Computed values

Task: estimate the DFT-r2SCAN result for an O atom (bonded to 2 Ga and 1 Zn; 3.14 Å from the defect) at interstitial H (charge -1; as H on metal; nearest metals In at 1.9 Å, In at 2.0 Å, Ga at 2.7 Å, Ga at 2.8 Å and Zn at 3.0 Å) in amorphous InGaZnO4 cooled from the melt at 3 K/ps (remark: not checked against measurements; a learned potential made the glass; usually not the lowest form at this charge; without the cell's charged background, about 0.2 eV higher per unit of positive charge; with the core hole its sign may differ).
Answer: initial-state oxygen 1s core-electron binding energy minus its mean value in the film without defects 0.27 eV and O 1s BE shift (initial state only, same atom, defective minus pristine) 0.00 eV